DFT results

[a mean-field microkinetic model on RPBE//rev-vdW-DF2 (worse than guessing on published processes)] thermal ALD of Ru on Ru(0001) using sequential pulses of Ru(TMM)(CO)₃, CH₃CH₂I and H₂, doses: 10 Pa for 2 s then 100 Pa for 10 s then 100 Pa for 10 s, with 5 s purges, tmm: trimethylenemethane (remark: this model missed its lab check; the model has no sink for the precursor's carbon, so any that stays limits growth; self-limited growth, with solid C favoured): net number of Ru atoms deposited per unit area per cycle at 200 °C = 0.19 atoms/nm², net number of Ru atoms deposited per unit area per cycle at 300 °C = 0.39 atoms/nm², net number of Ru atoms deposited per unit area per cycle at 400 °C = 0.35 atoms/nm²